PtZnAg2 (space group P4mm) was studied in PBEsol+SOC, where its mean density of states in a window of roughly ±0.2 eV centred on E_F equals 0.268 states/eV per atom and its mean carrier speed at the Fermi energy equals 9.850 10⁵ m/s.
epsilon-Cu3Sn (space group Pmmn) was studied in BEEF-vdW, where its mean density of states in a window of roughly ±0.2 eV centred on E_F equals 0.274 states/eV per atom.